Si(001)-(2×1)-H surface with SB steps (rebonded), reaction GeH4(g) + H* → GeH3* + H2(g) (exchange with a surface group; the molecule's Ge atom gives one of its own H atoms to the leaving group, and takes the surface's) at a surface Si atom that is rebonded to a step, A = 4.73 nm² per surface cell by RPBE//r2SCAN+rVV10 (remark: not checked against measurements) → precursor-state adsorption energy before reaction (negative = bound) 0.13 eV, overall reaction energy, from separated reactants to separated products -0.10 eV, reaction energy ΔE, separated reactants → adsorbed products (before desorption) -0.11 eV, ΔE_des of the gaseous product 0.00 eV
α-cristobalite SiO₂(101) with single silanols (one OH per surface Si) at 4.9 per nm², reaction O-Ru(C5H5)* + H2O → O-Ru(OH)* + CpH (co-reactant's ligand exchange; following O-H* + RuCp2 → O-Ru(C5H5)* + CpH; the grafted Ru is bonded to one O and one OH of the surface), A = 1.63 nm² per surface cell by HSE06-D3(BJ)//r2SCAN+rVV10 (remark: not checked against measurements) → precursor-state adsorption energy before reaction (negative = bound) -0.95 eV, overall reaction energy, from separated reactants to separated products 2.34 eV, reaction energy ΔE, separated reactants → adsorbed products (before desorption) 0.23 eV, ΔE_des of the gaseous product 2.11 eV